crystal & symmetry & system & functional & result \\
\hline
RuNi & P4/mmm, tetragonal & [001], [100] shear strain component = +3% & r2SCAN+rVV10 & N(E) within ~0.2 eV of E$_{F}$ 1.206 states/eV per atom; average electron speed at the Fermi level 4.112 10⁵ m/s; ΔE vs. the undeformed cell 6.510 meV per atom; shear stress component 5.845 GPa \\
ordered MoS$_{0.25}$Se$_{1.5}$Te$_{0.25}$ & Pm, monoclinic & [010] axis strained uniaxially by +3% & HSE06@PBE & calculated E$_{g}$^dir 1.488 eV \\